| Crystal | Case | Method | Remark | In-plane stress along the cell's 7.02 Å edge (of the equally strained bulk crystal, positive if tensile) [GPa] | In-plane stress perpendicular to the cell's 7.02 Å edge (of the equally strained bulk crystal, positive if tensile) [GPa] | In-plane shear stress magnitude along the cell's 7.02 Å edge (of the equally strained bulk crystal) [GPa] | Surface stress along the cell's 7.02 Å edge (positive if tensile) [N/m] | Surface stress perpendicular to the cell's 7.02 Å edge (positive if tensile) [N/m] | Magnitude of the shear surface stress along the cell's 7.02 Å edge [N/m] |
|---|---|---|---|---|---|---|---|---|---|
| freestanding HfO<sub>2</sub> membrane with (101) faces and 5 cation layers, derived from the tetragonal P42/nmc polymorph | clean surfaces, biaxial strain ε = -1.5%, indices of the 3.6 × 3.6 × 5.2 Å bulk cell | r2SCAN+rVV10 | not checked against measurements | -3.64 | -1.50 | 0.00 | 5.30 | 4.39 | 0.02 |